First-principles data

| compound | space group | case | functional | result |
|---|---|---|---|---|
| Y3Pt2AgIn3 | P-62m | (10-10) surface, 13.3 Å film | DFT-LDA | mean density of states in a window of roughly ±0.2 eV centred on EF 0.675 states/eV per atom |
| SrAu4Sb | F-43m | - | DFT-LDA | mean density of states in a window of roughly ±0.4 eV centred on EF 0.338 states/eV per atom |